DFT results

[HSE06+SOC] GaAs/ZnS0.125Se0.875 interface grown on GaAs(110) (remark: this method failed a lab check: barrier for electrons): electron barrier from the first layer into the second = 0.032 eV
[a dielectric-dependent hybrid+SOC] Ba0.5Ca0.5SnO3/Ca0.5Pb0.5SnO3 interface grown on LaInO3(001) (remark: this method failed a lab check: barrier for electrons): electron barrier from the first layer into the second = 0.552 eV
[HSE06+SOC] GaN/In0.1875Ga0.8125N interface grown on GaN(10−10): electron barrier from the first layer into the second = -0.484 eV, calculated first layer's gap = 3.222 eV, calculated second layer's gap = 2.484 eV
[HSE06+SOC] MgS0.25Se0.75/GaAs0.1875Sb0.8125 interface grown on InP(110) (remark: this method failed a lab check: barrier for electrons): electron barrier from the first layer into the second = -0.204 eV